{"formula": "amorphous indium gallium zinc oxide with an atomic ratio of In:Ga:Zn = 1:1:4", "case": "O atom (bonded to 1 Ga and 3 Zn; 3.05 Å from the defect) at an O vacancy holding one H (charge +1; as H on metal; the missing O was bonded to 4 Zn; nearest metals Zn at 1.9 Å, Zn at 2.1 Å, Zn at 2.4 Å, Zn at 2.8 Å and Zn at 2.9 Å)", "xc": "LAK on r²SCAN geometries", "remark": "such values missed their lab check; a learned potential made the glass", "C_Q(¹⁷O) [MHz]": 2.82}
{"formula": "amorphous In-Zn oxide (In:Zn = 1:1)", "case": "O atom (bonded to 1 In and 3 Zn; 3.06 Å from the defect) at interstitial H (charge +1; as a hydroxyl; nearest metals Zn at 2.5 Å, Zn at 2.6 Å, Zn at 2.6 Å, Zn at 2.7 Å and Zn at 2.7 Å)", "xc": "HSE06 on r²SCAN geometries", "remark": "such values missed their lab check; a learned potential made the glass; the structure isn't a minimum in HSE06; includes a lasting rearrangement of the glass", "C_Q(¹⁷O) [MHz]": 1.81}
{"formula": "amorphous InGaZnO4", "case": "O atom (bonded to 2 In and 1 Zn; 3.65 Å from the defect) at an O vacancy (charge +2; the missing O was bonded to 2 In and 1 Zn; nearest metals Zn at 2.1 Å, In at 2.2 Å, In at 2.4 Å, Ga at 3.1 Å and Ga at 3.4 Å)", "xc": "HSE06 on r²SCAN geometries", "remark": "such values missed their lab check; a learned potential made the glass", "C_Q(¹⁷O) [MHz]": 4.26}
{"formula": "amorphous indium gallium zinc oxide with an atomic ratio of In:Ga:Zn = 10:1:1", "case": "O atom (bonded to 4 In; 3.07 Å from the defect) at interstitial H (charge -1; as H on metal; nearest metals In at 1.8 Å, In at 2.1 Å, In at 2.9 Å, In at 2.9 Å and In at 3.2 Å)", "xc": "HSE06 on r²SCAN geometries", "remark": "such values missed their lab check; a learned potential made the glass; usually not the lowest form at this charge", "C_Q(¹⁷O) [MHz]": -1.93}
{"formula": "amorphous In-Ga-Zn oxide (In:Ga:Zn = 2:2:1)", "case": "O atom (bonded to 2 In and 1 Ga; 2.97 Å from the defect) at interstitial H (charge -1; as H on metal; nearest metals In at 1.7 Å, Ga at 2.5 Å, Ga at 2.6 Å, Ga at 3.3 Å and Ga at 3.3 Å)", "xc": "r2SCAN meta-GGA", "remark": "such values missed their lab check; a learned potential made the glass; the structure isn't a minimum in HSE06; usually not the lowest form at this charge", "C_Q(¹⁷O) [MHz]": 4.88, "asymmetry parameter η of the electric field gradient tensor": 0.43}
{"formula": "amorphous indium gallium zinc oxide with an atomic ratio of In:Ga:Zn = 4:2:3", "case": "O atom (bonded to 1 In and 2 Zn; 2.61 Å from the defect) at interstitial H (charge -1; as H on metal; nearest metals Zn at 1.7 Å, In at 2.0 Å, Zn at 2.4 Å, Ga at 3.2 Å and In at 3.2 Å)", "xc": "HSE06 on r²SCAN geometries", "remark": "such values missed their lab check; a learned potential made the glass; usually not the lowest form at this charge", "C_Q(¹⁷O) [MHz]": 4.22}
{"formula": "In2O3 in the amorphous state", "case": "O atom (bonded to 4 In at 2.10 to 2.39 Å), melt-quench model no. 3, without defects", "xc": "HSE06 on r²SCAN geometries", "remark": "such values missed their lab check; a learned potential made the glass", "C_Q(¹⁷O) [MHz]": 2.93}
{"formula": "amorphous indium gallium zinc oxide with an atomic ratio of In:Ga:Zn = 3:2:1", "case": "O atom (bonded to 3 In and 1 Ga; 3.21 Å from the defect) at an O vacancy (charge +2; the missing O was bonded to 2 In and 1 Ga; nearest metals In at 2.0 Å, In at 2.4 Å, Ga at 2.6 Å, Ga at 3.0 Å and Ga at 3.4 Å)", "xc": "LAK on r²SCAN geometries", "remark": "such values missed their lab check; a learned potential made the glass", "C_Q(¹⁷O) [MHz]": 2.84}
{"formula": "amorphous In-Ga-Zn oxide (In:Ga:Zn = 3:1:2)", "case": "O atom (bonded to 2 In and 1 Ga; 3.23 Å from the defect) at an O vacancy (charge +2; the missing O was bonded to 2 In and 1 Zn; nearest metals Zn at 2.0 Å, In at 2.3 Å, In at 2.6 Å, Ga at 3.2 Å and Zn at 3.3 Å)", "xc": "HSE06 on r²SCAN geometries", "remark": "such values missed their lab check; a learned potential made the glass", "C_Q(¹⁷O) [MHz]": 5.87}
{"formula": "amorphous indium gallium zinc oxide with an atomic ratio of In:Ga:Zn = 1:3:6", "case": "O atom (bonded to 1 In and 2 Zn at 1.89 to 2.10 Å), melt-quench model no. 3, without defects", "xc": "r²SCAN with semicore states", "remark": "such values missed their lab check; a learned potential made the glass", "C_Q(¹⁷O) [MHz]": 2.44}
{"formula": "amorphous In-Zn oxide (In:Zn = 2:1)", "case": "O atom (bonded to 4 In; 2.81 Å from the defect) at interstitial H (charge -1; as a hydroxyl; nearest metals In at 2.5 Å, Zn at 2.6 Å, In at 2.7 Å, In at 2.9 Å and In at 2.9 Å)", "xc": "LAK on r²SCAN geometries", "remark": "such values missed their lab check; a learned potential made the glass; it may ionize in a larger cell; metals trap two of the electrons, and in HSE06 such forms are almost never as stable as charge +1; includes a lasting rearrangement of the glass", "C_Q(¹⁷O) [MHz]": 1.97}
{"formula": "amorphous In-Ga-Zn oxide (In:Ga:Zn = 1:4:1)", "case": "O atom (bonded to 2 Ga and 1 Zn; 3.47 Å from the defect) at an O vacancy holding one H (charge -1; as H on metal; the missing O was bonded to 3 Ga; nearest metals Ga at 1.8 Å, Ga at 2.2 Å, Ga at 2.4 Å, Ga at 2.8 Å and Zn at 3.2 Å)", "xc": "r2SCAN meta-GGA", "remark": "such values missed their lab check; a learned potential made the glass; it may ionize in a larger cell; metals trap two of the electrons, and in HSE06 such forms are almost never as stable as charge +1", "C_Q(¹⁷O) [MHz]": 5.06, "asymmetry parameter η of the electric field gradient tensor": 0.58}
{"formula": "amorphous In-Ga-Zn oxide (In:Ga:Zn = 1:2:1)", "case": "O atom (bonded to 1 In, 2 Ga and 1 Zn; 2.64 Å from the defect) at interstitial H (charge +1; as a hydroxyl; nearest metals Ga at 2.4 Å, Ga at 2.4 Å, Zn at 2.4 Å, Ga at 2.7 Å and Zn at 2.9 Å)", "xc": "HSE06 on r²SCAN geometries", "remark": "such values missed their lab check; a learned potential made the glass", "C_Q(¹⁷O) [MHz]": -3.44}
{"formula": "amorphous indium gallium oxide with an atomic In:Ga ratio of 3:1", "case": "O atom (bonded to 2 In and 1 Ga; 2.12 Å from the defect) at interstitial H (charge +1; as a hydroxyl; nearest metals Ga at 2.5 Å, In at 2.7 Å, Ga at 2.9 Å, Ga at 3.2 Å and In at 3.2 Å)", "xc": "HSE06 on r²SCAN geometries", "remark": "such values missed their lab check; a learned potential made the glass", "C_Q(¹⁷O) [MHz]": 4.07}
{"formula": "amorphous indium gallium zinc oxide with an atomic ratio of In:Ga:Zn = 3:1:1", "case": "O atom (bonded to 3 In and 1 Zn; 3.59 Å from the defect) at interstitial H (charge -1; as a hydroxyl; nearest metals In at 2.5 Å, Zn at 2.7 Å, In at 2.7 Å, In at 2.8 Å and Zn at 3.1 Å)", "xc": "LAK on r²SCAN geometries", "remark": "such values missed their lab check; a learned potential made the glass; it may ionize in a larger cell; metals trap two of the electrons, and in HSE06 such forms are almost never as stable as charge +1", "C_Q(¹⁷O) [MHz]": 1.86}
{"formula": "amorphous indium gallium zinc oxide with an atomic ratio of In:Ga:Zn = 5:1:3", "case": "O atom (bonded to 1 In, 1 Ga and 2 Zn; 3.98 Å from the defect) at interstitial H (charge -1; as a hydroxyl; nearest metals Zn at 2.4 Å, Ga at 2.5 Å, In at 2.6 Å, In at 2.7 Å and In at 2.8 Å)", "xc": "HSE06 on r²SCAN geometries", "remark": "such values missed their lab check; a learned potential made the glass; metals trap two of the electrons, and in HSE06 such forms are almost never as stable as charge +1", "C_Q(¹⁷O) [MHz]": 3.46}